At the optB88-vdW//rev-vdW-DF2 level, the reaction C2H2* → 2 CH* on Si-terminated tetragonal MoSi2(112) precovered with 7.3 Si per nm² (1.24 nm² cell) (remark: the same calculation in rev-vdW-DF2 missed its lab check on clean surfaces' barriers; the barrier may be too high, as the path starts above the reactants' lowest state; the surface itself rearranges; counts from the reactant's rearranged layer; the top may be too high, as its layer is in a higher form than the reactant's; the search may have missed a lower arrangement of the layer) shows a reverse barrier height, Eb,rev, from products at infinite separation on the surface of 1.71 eV, a transition-state energy referenced to the vapor-phase reactant of -0.55 eV and a ΔETS relative to the clean surface (gas-phase reference for both) of 0.61 eV.

At the transition-state theory on HSE06-D3(BJ)//r2SCAN+rVV10 level, the reaction O-WF5* + AlHMe2 → O-WHF4* + AlMe2F (ligand swap with a co-reactant; following O-H* + WF6 → O-WF5* + HF; the grafted W is bonded to one O of the surface) on SiO2(101) surface (α-cristobalite) bearing 4.9 OH/nm² as single silanols (1.63 nm² cell) (remark: not checked against measurements; the products lie above the transition state) shows a log10 of the reaction rate per free site in s⁻¹ from the gas at 1 Torr and 400 °C of 4.1, a log10 k (s⁻¹) for barrier crossing from the adsorbed state, 100 °C of 3.1, a log10 k (s⁻¹) for barrier crossing from the adsorbed state, 200 °C of 5.0, a log10 k (s⁻¹) for barrier crossing from the adsorbed state, 300 °C of 6.2 and a log10 k (s⁻¹) for barrier crossing from the adsorbed state, 400 °C of 7.1.

At the PBEsol ΔSCF on r2SCAN geometries level, an added O atom (bonded to 6 Ti at 2.14 to 2.23 Å; 4.2 Å into the electrode from the electrode's outer plane against the amorphous HfO2) at O on N's site (4.2 Å into the electrode from the electrode's outer plane against the amorphous HfO2) in a stack of HfO2/SiO2 (both amorphous) between (001)-oriented TiN electrodes with O added at an areal density of 1.7 nm⁻² (remark: atoms' shifts narrowly missed their lab check; one small model of the interface; the shift's zero is unsure by a few tenths of an eV; includes this model's interface dipole) shows an EB(O 1s) − ⟨EB⟩(O 1s in defect-free amorphous HfO2, 3–5.5 Å from the metal) of 0.24 eV, an initial-state binding-energy shift ΔE_init of O 1s w.r.t. the site average in pristine a-HfO2 at a distance of 3 to 5.5 Å from the metal of 1.03 eV and an O 1s core-level shift due to final-state effects, taking as reference the mean line 3 to 5.5 Å from the metal in the defect-free amorphous HfO2 layer of -0.79 eV.

According to ωB97M-V//ωB97X-D3(BJ), gaseous CrO2 (name: chromium dioxide) (remark: not checked against measurements; the double hybrid and the other functionals disagree; spin-contaminated) has an ionization energy without geometry relaxation of 10.30 eV.

According to CCSD(T)//PBE0-D3(BJ), the gas-phase reaction AlH(NMe2)2 → Al(NMe2)2 + H (remark: not checked against measurements) has a bond-breaking enthalpy at 298 K of 365.0 kJ mol⁻¹.

According to rev-vdW-DF2//r2SCAN+rVV10, O2/Cu2O(111), clean surface (coverage 0.81 per nm², intact) (remark: not checked against measurements) has a binding energy to the surface (negative if bound) of -0.74 eV.

At the r²SCAN level, an O atom (bonded to 3 Ga; 3.28 Å from the defect) at interstitial H (charge -1; as H on metal; nearest metals Ga at 1.6 Å, In at 2.5 Å, Ga at 3.0 Å, Ga at 3.2 Å and Ga at 3.5 Å) in amorphous In-Ga oxide (In:Ga = 1:5) (remark: such values missed their lab check; a learned potential made the glass; usually not the lowest form at this charge) shows a ¹⁷O quadrupolar coupling constant C_Q of 4.81 MHz and an asymmetry parameter η of the electric field gradient tensor of 0.13.

At the HSE06 level, Ga,F-codoped t-ZrO2 (P42/nmc) with 6.25% Ga on the cation sublattice and 3.12% F on the anion sublattice (stress-free, one quasi-random Zr30Ga2O62F2 cell) (remark: not checked against measurements; the tetragonal cell is distorted, and is tetragonal only on average) shows a calculated band gap (counting any defect levels) of 5.84 eV.

At the r2SCAN (VASP) level, Sc on Ga's site at the extrinsic stacking fault on (111) in GaAs (space group F-43m) (charge 0) shows a relaxation volume at a bulk-like site far from the fault plane of 12.0 Å^3.

According to DD-r2SCAN, Pt on Ga's site in InGaZnO4 (space group P2/m) (with its cations ordered, in its lowest form at each charge) (remark: not checked against measurements) has a relaxation volume ΔV_rel of the +1 charge state, Fermi energy at the valence band edge of 7.1 Å^3, a charge-state +1 relaxation volume, Fermi level pinned to the conduction band edge of 10.8 Å^3, a gradient of formation energy against tensile biaxial strain, (001) plane, charge +1, p-type limit (EF at VBM) of -26 meV/% and a strain sensitivity of the charged-state formation energy at the VBM, q = +1, uniaxial tensile stress along [100], signed per unit tensile strain of 61 meV/%.

At the r2SCAN+rVV10 level, the reaction O-H* + MoF6 → O-MoF5* + HF (with that O pulled off the surface in the product's settled form) on amorphous TiO2 with 4.1×10¹⁴ OH/cm² (1.46 nm² cell) (remark: not checked against measurements; one patch of a glass that a learned potential made) shows a ΔEr for forming the adsorbed products from the non-interacting reactants of -0.42 eV, a reaction energy from the separated reactants to the separated products of 0.04 eV, a net reaction energy with reactants and products at infinite separation and the surface annealed of -0.77 eV and a product desorption energy of 0.47 eV.

At the r2SCAN+rVV10 level, polar orthorhombic (Pca21) HfO2 with Sc on 18.8% of the cation sites and compensating vacancies on 4.69% of the O sites (stress-free, one quasi-random Hf26Sc6O61 cell, lowest unconstrained path found for polarization reversal in 32 formula units) (remark: the polar phase is strongly distorted; a more distorted form of the stress-free polar phase is lower) shows a V/N_cation at the transition state of 33.12 Å^3 and a calculated band gap (at the transition state) of 4.34 eV.